Simulation summary

- beta-TaNO, gold at the tantalum position (AuTa), 1 of 8 replaced: r2SCAN+rVV10 substitutional energy 10.97 eV
- C7 Ge1 Si7 Sn1 (space group No. 156), gallium at the silicon position (GaSi) (site 4 of 7), 1 of 21 replaced: DFT-PBEsol (remark: doubtful: the cell isn't fully relaxed) substitutional energy -0.43 eV
- Zn7S3Se4 (space group R3m), P substituting for Se (site 2 of 4), 1 in 12: MACE-MPA-0 (machine-learned potential) substitutional energy 1.28 eV
- Ag1 Al3 Ba2 Zn4 (space group No. 115), lead at the silver position (PbAg), 1 of 4 replaced: DFT-r2SCAN substitutional energy -0.36 eV
- Co1 Pd3 Si4 (space group No. 6), nickel at the cobalt position (NiCo), 1 of 4 replaced: DFT-PBEsol substitutional energy 0.17 eV
- Pb7F12Br2 (space group P-6), Bi substituting for Pb (4-fold site), 1 in 14: PET-MAD-S 1.6 (machine-learned potential) (remark: doubtful: the cell's symmetry or starting geometry may have kept it from a lower structure) substitutional energy 1.61 eV
- Cr4VTe8 (space group P-3m1), Se substituting for Te (3-fold site), 1 in 16: DFT-r2SCAN substitutional energy -0.48 eV
- Au3 Ni1 (space group No. 123), lithium at the gold position (LiAu) (next to 12 Au), 1 of 24 replaced: r2SCAN+SOC (remark: doubtful: it includes the strain energy of another functional's geometry) substitutional energy -1.36 eV
- 2H-copper aluminum dioxide (space group No. 194), scandium at the copper position (ScCu), 1 of 8 replaced: MACE-MPA-0 (machine-learned potential) substitutional energy -1.58 eV
- wurtzite aluminium nitride, silver at the aluminum position (AgAl), 1 of 36 replaced: r2SCAN+rVV10 substitutional energy 8.31 eV
- rock-salt yttrium(III) nitride, strontium at the yttrium position (SrY), 1 of 27 replaced: DFT-HSE06 (remark: doubtful: the run may have ended in a false, metastable or unconverged electronic or spin state) substitutional energy 4.45 eV
- Pt4 S1 Se5 Te2 (space group No. 156), arsenic at the selenium position (AsSe) (site 1 of 5), 1 of 15 replaced: PET-OMat-S (machine-learned potential) (remark: doubtful: it includes the strain energy of another functional's geometry) substitutional energy 0.28 eV
- dicalcium stannate (space group No. 55), platinum at the tin position (PtSn), 1 of 4 replaced: DFT-HSE06 (remark: doubtful: it includes the strain energy of another functional's geometry) substitutional energy 3.50 eV
- N1 Ta1 Ti3 (space group No. 221), sulfur at the nitrogen position (SN), 1 of 8 replaced: PET-MAD-S 1.6 (machine-learned potential) substitutional energy 2.30 eV
- Al3 Pt2 (space group No. 164), iron at the aluminum position (FeAl) (6-fold site), 1 of 18 replaced: DFT-r2SCAN substitutional energy 1.80 eV
- B2 VRu (space group No. 221), scandium at the vanadium position (Sc_{V}), 1 of 16 replaced: WC (remark: doubtful: it includes the strain energy of another functional's geometry) substitutional energy -0.92 eV